We ran r2SCAN + spin-orbit coupling on electrons in beta-ZnP2 (P21/c) (remark: The undoped crystal's own electrons and holes change the coefficient by 10 μV/K or more up to 10¹⁸ per cm³ at 900 K, and the second set's often at heavier doping and lower temperature too. Those values hang on the gap, and on giving electrons and holes the same relaxation time. r2SCAN usually makes a gap too narrow. HSE06 gives these bands a gap of 1.45 eV) and found that its thermoelectric power (TEP) at 900 K with doping of 1e+18 per cubic centimetre is -546 μV K⁻¹, its thermoelectric power (TEP) at 900 K with doping of 1e+19 per cubic centimetre is -476 μV K⁻¹, its thermoelectric power (TEP) at 900 K with doping of 1e+20 per cubic centimetre is -285 μV K⁻¹ and its thermoelectric power (TEP) at 900 K with doping of 1e+21 per cubic centimetre is -105 μV K⁻¹.
When ZnSeO4·H2O (C2/c) is calculated with r2SCAN, the electron polaron coupling constant α is 2.43, the e⁻ polaron binding energy is 136 meV, the electron polaron effective mass is 0.77 m₀, the Fröhlich polaron coupling constant for holes is 6.80 and the average energy of the polar longitudinal-optic modes is 54 meV.
We ran PBEsol+U on Cu2Ru3O8 (C2/m) and found that its wavenumber ν̃ of the most intense IR line is 520 cm^-1, its integrated intensity of the strongest infrared absorption band is 2026 km/mol, its sum of infrared (IR) band intensities is 7866 km/mol and its highest infrared-active longitudinal optical mode frequency is 738 cm^-1.
When post-perovskite calcium ruthenium trioxide is calculated with HSE06, the ε_∞ is 6.31, the refractive index n is 2.51, the optical anisotropy Δn is 0.626, the reflectance R (hν < E_g) is 0.185 and the electronic polarizability volume is 8.51 Å³ per formula unit.
When CoO6TiY2 (No. 14) (T = 300 K) is calculated with r2SCAN+U, the κ_L is 4.7 W m⁻¹ K⁻¹, the κ_lat without phonon-isotope scattering is 4.7 W m⁻¹ K⁻¹, the κ_L at 100 nm grain size is 3.3 W m⁻¹ K⁻¹, the thermal diffusivity α (lattice only) is 1.6 mm²/s, the isochoric heat capacity per unit volume is 2.86 MJ/(m³ K) and the heat-capacity-weighted phonon–phonon linewidth in per cent of frequency is 2.6.
When Cr4Se8Si (No. 216) (T = 600 K) is calculated with r2SCAN, the third- to second-order force ratio F_3/F_2 in percent at classical thermal displacements is 24, the percent of heat-carrying phonon scattering due to four-phonon processes is 7 and the percentage contribution of tunneling to thermal conductivity is 4.
We ran r2SCAN on AgBaF4 (No. 140) and found that its vibrational Helmholtz energy A_vib at 50 K is 36 meV per atom, its vibrational Helmholtz energy A_vib at 100 K is 32 meV per atom, its vibrational Helmholtz energy A_vib at 200 K is 13 meV per atom, its vibrational Helmholtz energy A_vib at 298 K is -16 meV per atom, its vibrational Helmholtz energy A_vib at 600 K is -147 meV per atom and its vibrational Helmholtz energy A_vib at 1000 K is -380 meV per atom.
We ran r2SCAN on rocksalt yttrium antimonide and found that its λ is 0.09, its relative contribution of the three lowest phonon branches to λ is 29 %, its SC transition temperature (Tc) is 0.00 K, its anisotropic T_c is 0.00 K, its γ (with electron-phonon mass enhancement) is 0.55 mJ/(K² mol of formula units) and its total DOS at the Fermi level (both spins) is 0.11 per eV per atom.
We ran r2SCAN+rVV10 on SrIn2As2 (P63/mmc) (at 300 K) and found that its phononic part of the thermal conductivity for heat flow along the crystallographic a axis is 5.9 W m⁻¹ K⁻¹, its lattice thermal conductivity along [010] is 5.9 W m⁻¹ K⁻¹ and its κ_ph ∥ c is 4.3 W m⁻¹ K⁻¹.
We ran r2SCAN + spin-orbit coupling on free carriers (electrons) in Ag2GaInSe2Te2 (No. 5) (remark: The undoped crystal's own electrons and holes change the coefficient by 10 μV/K or more up to 10¹⁸ per cm³ at 900 K, and the second set's often at heavier doping and lower temperature too. Those values hang on the gap, and on giving electrons and holes the same relaxation time. r2SCAN usually makes a gap too narrow. HSE06 gives these bands a gap of 0.99 eV) and found that its thermoelectric power (TEP) at 900 K with doping of 1e+18 per cubic centimetre is -277 μV K⁻¹, its thermoelectric power (TEP) at 900 K with doping of 1e+19 per cubic centimetre is -162 μV K⁻¹ and its thermoelectric power (TEP) at 900 K with doping of 1e+20 per cubic centimetre is -70 μV K⁻¹.
When Al4AsSb3 (No. 215) is calculated with r2SCAN+rVV10 and r2SCAN, the wavenumber ν̃ of the most intense IR line is 326 cm^-1, the integrated intensity of the strongest infrared absorption band is 2076 km/mol, the sum of infrared (IR) band intensities is 2085 km/mol and the highest infrared-active longitudinal optical mode frequency is 350 cm^-1.
We ran r2SCAN + spin-orbit coupling on free carriers (electrons) in teepleite (BClH4Na2O4) and found that its thermoelectric power (TEP) at 900 K with doping of 1e+18 per cubic centimetre is -547 μV K⁻¹, its thermoelectric power (TEP) at 900 K with doping of 1e+19 per cubic centimetre is -350 μV K⁻¹ and its thermoelectric power (TEP) at 900 K with doping of 1e+20 per cubic centimetre is -166 μV K⁻¹.